Calculated properties

InAl3Sb4 in R3m by DFT (r2SCAN) => a 4.436 Å, c-axis length 43.51 Å
Mg4SnTeSe4 in Cm, no. 8 by DFT (r2SCAN) => electron effective mass 0.88 m_e
Pt4SSe4Te3 in P1, P substituting for Se (site 4 of 4), 1 in 8 by rVV10 => substitution energy 0.27 eV
MgIn2GeO6 in R3, neutral In vacancy (site 2 of 2), 40-atom cell by DFT (LDA) => net magnetic moment of the simulation cell (spin only) 3 μ_B, largest local spin magnetic moment μ_spin 0.543 μ_B
Ba2Pd3AgSb4 in P-4m2, no. 115, neutral Pd vacancy defect (Vac_Pd) (4-fold site), periodic cell with 30 atoms by DFT (r2SCAN) => mean outward displacement of first-shell atoms from the defect site 0.171 Å, displacement d_max of the most displaced host atom 0.195 Å
ordered ZnSe0.75Te0.25 in Amm2, no. 38, neutral Se vacancy defect (Vac_Se) (site 2 of 2), 32-atom cell, μi = μi(pure element) by DFT-PBEsol => formation energy E_f 3.44 eV
ilmenite-type zinc metatitanate in R-3, no. 148, Re-on-Ti substitution (Re_Ti), 1/8 substitution by DFT-PBEsol => calculated gap between the highest occupied and lowest unoccupied levels 0.734 eV
BaPd5Ga2 in Immm by HSEsol => calculated VBM–CBM gap 0.00 eV
ScZrRuIn in P4mm, no. 99, (110) surface plane, 9.1 Å thick layer by DFT (r2SCAN) => work function 4.06 eV
cerium disilicide in I41/amd, no. 141, (110) surface plane, 5.7 Å thick layer by BEEF-vdW => calculated VBM–CBM gap 0.00 eV; vs experiment: bulk CeSi2 (ThSi2 type, I41/amd): band gap = 0 eV (a metal, no gap)
Mg2TeCl2 in R-3m, Sb substituting for Te, 25% Sb by mBEEF => calculated largest Eg near the Fermi energy 0.849 eV, calculated gap between the highest occupied and lowest unoccupied levels 0.000 eV
K2NaYCl6 in R-3, no. 148 by hybrid DFT (HSE06) => volume 29.7 Å³ per atom
K2LaReN4 in I-4, no. 82, (100) surface plane, 6.1 Å thick layer by DFT (r2SCAN) => ionisation energy 2.76 eV
TeP2O6ClF in P3, no. 143 by SevenNet-0+D3(BJ) (machine-learned potential) (remark: doubtful: the cell and its end members may not have kept one structure) => excess enthalpy over a mechanical mixture of P-3 TeP2O6F2 and P-3 TeP2O6Cl2 0.545 meV per atom
Zr3NbC4 in Cmmm, no. 65, neutral C vacancy defect (Vac_C) (next to 1 Nb and 5 Zr), periodic cell with 32 atoms by DFT (r2SCAN) => density of states within about 0.4 eV of the Fermi energy 0.230 states/eV per atom
Ru2Co2NiAl5, film, in (11-20) orientation,, slab thickness of about 8 Å, surface indexed in the ordered cell by DFT-PBEsol => density of states within about 0.2 eV of the Fermi energy 0.720 states/eV per atom